First-principles data

When F incorporated interstitially just under the mixed Al–Rh termination of RhAl(110) (1.3 F atoms/nm², most stable site 2.15 to 4.3 Å deep) is calculated with BEEF-vdW on rescaled rev-vdW-DF2 geometries (remark: the same calculation in rev-vdW-DF2 missed its lab check on pure metals; reference state: has an imaginary mode, so a lower structure may lie near), the ΔE vs. F(ads) is 4.60 eV.

When an inhibitor layer of trimethoxy(phenyl)silane (bound by SiPh(OMe)3 → SiC8H11O2* + CH3O*) on clean TiN(100) surface (1.78 nm² cell) is calculated with r2SCAN+rVV10 (remark: this method missed its lab check on layers' densities and losses), the reaction energy per additional molecule on increasing the coverage from 0 to 0.6 nm⁻² is -2.19 eV.

When the gas-phase reaction SiCl3(Me-amd) → SiCl3 + Me-amd (Me-amd: N,N'-dimethylacetamidinato) is calculated with ωB97M-V//PBE0-D3(BJ) (remark: not checked against measurements), the bond dissociation enthalpy (BDE) at 298 K is 428.1 kJ/mol, the free energy change ΔG for the reaction at 298 K, 1 bar is 369 kJ/mol, the free energy change ΔG for the reaction at 500 K, 1 bar is 327 kJ/mol and the free energy change ΔG for the reaction at 700 K, 1 bar is 285 kJ/mol.

We ran r2SCAN on an O atom (bonded to 3 In and 1 Ga; 2.61 Å from the defect) at interstitial H (charge +1; as a hydroxyl; nearest metals Ga at 2.4 Å, Zn at 2.6 Å, Ga at 2.6 Å, In at 2.7 Å and In at 2.7 Å) in non-crystalline InGaZnO₄ formed by cooling at 270 kelvin per picosecond (remark: not checked against measurements; a learned potential made the glass; without the cell's charged background, about 0.2 eV higher per unit of positive charge; with the core hole its sign may differ) and found that its initial-state contribution to the O 1s binding energy shift from the average over O atoms in the defect-free film is 0.41 eV and its initial-state ΔBE(O 1s) vs. the same atom without the defect is 0.04 eV.